Computed values

Si: the Si(001) surface with 1 As, 2 B and 2 H added, structure 71cfc3 by r2SCAN → energy relative to the starting structure -4.52 eV
MoS2: monolayer MoS2 with 2 O and 2 H added, and 2 S removed, structure 5e2f5c by r2SCAN → energy relative to the starting structure -2.61 eV
Ge: the Ge(001) surface with 3 P and 3 H added, structure aaebde by r2SCAN → energy relative to the starting structure -0.18 eV
AlN: AlN with 3 N, 1 Sc and 1 Si added, and 2 Al removed, in charge state +1, structure 2be4e2 by PBEsol → energy relative to the starting structure 0.14 eV
ZrO2: monoclinic ZrO2 with 1 Nb added, and 2 O and 1 Zr removed, in charge state +2, structure 548e3a by PBEsol → energy relative to the starting structure 0.37 eV
HfO2: polar orthorhombic HfO2 with 1 N, 1 Zr and 3 H added, and 1 Hf and 1 O removed, in charge state +2, structure cea280 by r2SCAN → energy relative to the starting structure -0.33 eV
WS2: monolayer WS2 with 3 W removed, structure fa4393 by PBEsol → energy relative to the starting structure 0.30 eV
MgO: MgO with 1 B, 1 C and 1 H added, and 1 O removed, in charge state +2, structure e5d638 by r2SCAN → energy relative to the starting structure -2.38 eV
BN: monolayer hexagonal BN with 3 Si added, structure 939117 by r2SCAN → energy relative to the starting structure -7.69 eV
InSe: monolayer InSe with 1 Au and 2 O added, and 1 Se removed, structure ecfc3b by PBEsol → energy relative to the starting structure -3.29 eV
TiN: the TiN(001) surface with 1 O, 1 Si, 2 Ti and 2 H added, and 1 N removed, structure 05f081 by r2SCAN → energy relative to the starting structure 0.18 eV
SiC: 4H-SiC with 2 N and 1 H added, and 3 C removed, in charge state +1, structure c08d5a by PBEsol → energy relative to the starting structure -1.99 eV
SiO2: α-quartz with 1 N, 2 Na and 2 H added, and 1 O removed, in charge state +1, structure efddf3 by PBEsol → energy relative to the starting structure -2.50 eV
GaAs: GaAs with 3 As removed, in charge state −1, structure 10a554 by r2SCAN → energy relative to the starting structure -0.41 eV
Cu: the Cu(111) surface with 2 Cu and 1 Si added, structure dcd416 by r2SCAN → energy relative to the starting structure -0.40 eV
Al2O3: α-Al2O3 with 1 F and 2 O added, in charge state −1, structure b35fd5 by PBEsol → energy relative to the starting structure -0.14 eV
InAs: InAs with 4 As added, in charge state +1, structure 5ea8c6 by PBEsol → energy relative to the starting structure 0.59 eV
WSe2: monolayer WSe2 with 2 Nb added, and 1 Se and 2 W removed, structure 6375b6 by r2SCAN → energy relative to the starting structure -3.41 eV
MoSe2: monolayer MoSe2 with 1 F, 1 Mo and 1 O added, and 1 Se removed, structure 2d5a48 by r2SCAN → energy relative to the starting structure -6.21 eV
C: diamond with 4 H added, in charge state −1, structure 2798c7 by PBEsol → energy relative to the starting structure -6.03 eV
GaN: GaN with 1 C, 1 O and 1 H added, and 2 Ga and 1 N removed, structure f53adb by PBEsol → energy relative to the starting structure -14.42 eV